First-principles data

DFT (PBEsol) predicts that DyPdCu3Au (No. 160) has a volume of 15 Å³ per atom.

r2SCAN+rVV10 predicts that TlYbF3 (Pm-3m) (remark: 4f levels left out) has a computed smallest direct gap of 4.758 eV.

DFT (PBEsol) predicts that CaHgAs (No. 12) (remark: without LO-TO splitting) has a highest zone-center phonon frequency of 197 cm⁻¹.

SevenNet-l3i5 (machine-learned potential) gives Ru6Rh6CuNi3 (No. 42) (remark: without LO-TO splitting) a highest zone-center phonon frequency of 251 cm⁻¹.

HSE06+D3 predicts that C6H7N3OS (No. 14) (at p = 4 GPa) has a computed smallest direct gap of 3.133 eV.

DFT (PBEsol) predicts that KAu2As (No. 63) has a volume of 28 Å³ per atom.

DFT (PBEsol) gives FeCoPd4Pt10 (No. 12) a volume of 15 Å³ per atom.

DFT (PBEsol) gives La6InSe8 (Fm-3m) a bulk modulus of 63 GPa.